First-principles data

ZrCl4 on hydroxylated h-La2O3(0001) (10.0 OH/nm²), coverage 0.83 per nm², intact
functional: RPBE-D3//r2SCAN+rVV10
remark: not checked against measurements; one of several forms of this termination; the surface is metastable, as it has a lower form; a bond of the surface opens
adsorbate binding energy Eb (more negative = stronger binding): -3.20 eV

GaEt3 adsorbed on fluorinated bixbyite In2O3(111), with 10.1 F per nm², coverage 0.56 per nm², intact
functional: rev-vdW-DF2//r2SCAN+rVV10
remark: not checked against measurements; its spin isn't that in which it was relaxed; the gap nearly closes, so it's sensitive to the cell and method; one of several forms of this termination; at best metastable, as a reacted form is lower in r2SCAN+rVV10
adsorbate binding energy Eb (more negative = stronger binding): -1.46 eV

CH2CHCCH on the (111) surface of copper
functional: optB88-vdW//rev-vdW-DF2
remark: the same calculation in rev-vdW-DF2 missed its lab check
adsorption energy ΔE_ads (exothermic negative): -1.33 eV
ΔEf [CH4(g)/H2(g) reference]: 5.47 eV

ZrCp(NMe2)3 adsorbed on bare MgO(100), coverage 0.71 per nm², intact
functional: ωB97M-V//r2SCAN+rVV10
remark: not checked against measurements; a bond of the surface opens
adsorbate binding energy Eb (more negative = stronger binding): -1.36 eV

SiF4 adsorbed on bare rutile TiO2(110), coverage 0.87 per nm², intact
functional: r2SCAN+rVV10
remark: not checked against measurements; depends on the slab's thickness; at best metastable, as a reacted form is lower in r2SCAN+rVV10
adsorbate binding energy Eb (more negative = stronger binding): -0.71 eV

PCl3 on a Si(100)-(2×1) slab whose dimers each hold one OH and one H, with all OH on the same side of the row, coverage 0.85 per nm², intact
functional: RPBE-D3//r2SCAN+rVV10
remark: not checked against measurements; at best metastable, as a reacted form is lower in r2SCAN+rVV10
adsorbate binding energy Eb (more negative = stronger binding): -0.40 eV

ClF3 adsorbed on low-cristobalite SiO2(101) with a surface Si–CH3 density of 4.9 nm⁻², coverage 0.61 per nm², intact
functional: HSE06-D3//r2SCAN+rVV10
remark: not checked against measurements; at best metastable, as a reacted form is lower in r2SCAN+rVV10
adsorbate binding energy Eb (more negative = stronger binding): -0.29 eV

HBr adsorbed on Si-terminated t-MoSi2(112)
functional: r2SCAN+rVV10//rev-vdW-DF2
remark: the same calculation in rev-vdW-DF2 missed its lab check
adsorption energy ΔE_ads (exothermic negative): -0.32 eV

CO adsorbed on bare TiN(111), ending in Ti, coverage 1.08 per nm², intact
functional: vdW-DF2
remark: the same calculation in r2SCAN+rVV10 missed its lab check
adsorbate binding energy Eb (more negative = stronger binding): -2.69 eV

AlH2(EtCp) adsorbed on Al-terminated RuAl(100)
functional: optB88-vdW//rev-vdW-DF2
remark: the same calculation in rev-vdW-DF2 missed its lab check
adsorption energy ΔE_ads (exothermic negative): -2.67 eV
formation energy relative to Al(s), CH4(g) and H2(g): 4.87 eV

SiMe2(NMe2)2 adsorbed on fluorinated wurtzite ZnO(10-10), with 11.9 F per nm², coverage 0.75 per nm², intact
functional: HSE06-D3//r2SCAN+rVV10
remark: not checked against measurements; the surface is metastable, as it has a lower form; a bond of the surface opens
adsorbate binding energy Eb (more negative = stronger binding): -1.61 eV

OsO4/hydroxylated α-Al2O3(0001), bridging OH density 15.3 nm⁻², coverage 0.73 per nm², intact
functional: ωB97M-V//r2SCAN+rVV10
remark: not checked against measurements
adsorbate binding energy Eb (more negative = stronger binding): -0.63 eV

MoO2Cl2-adsorbed slab of hydroxylated β-Ga2O3(010) with 5.8 terminal OH and 5.8 bridging OH per nm², coverage 0.73 per nm², intact
functional: rev-vdW-DF2//r2SCAN+rVV10
remark: not checked against measurements
adsorbate binding energy Eb (more negative = stronger binding): -1.29 eV

atomic N adsorbed on Si0.5Ge0.5(100), with OH on each dimer's Si and H on its Ge, on alternate sides of the row, coverage 0.82 per nm²
functional: RPBE-D3//r2SCAN+rVV10
remark: not checked against measurements; the gap nearly closes, so it's sensitive to the cell and method; one random arrangement of the alloy; a bond of the surface opens
adsorbate binding energy Eb (more negative = stronger binding): -4.57 eV
adsorption energy referenced to half a gas-phase N2 molecule: 0.49 eV

Al(CH3CH(CH2)CH3)2Cl adsorbed on Al-terminated θ-CuAl2(001)
functional: rev-vdW-DF2
remark: this method missed its lab check
adsorption energy ΔE_ads (exothermic negative): -1.62 eV
reaction energy to form it from solid aluminum and gaseous CH4, HCl and H2: 2.38 eV

N adatom on mixed NH2/NH3-terminated AlN(0001), 3:1 NH2:NH3 on the top Al atoms, coverage 1.00 per nm²
functional: r2SCAN+rVV10
remark: not checked against measurements; the slab has an unscreened polarization field; at best metastable, as a reacted form is lower in r2SCAN+rVV10
adsorbate binding energy Eb (more negative = stronger binding): -0.94 eV
adsorption energy referenced to half a gas-phase N2 molecule: 3.85 eV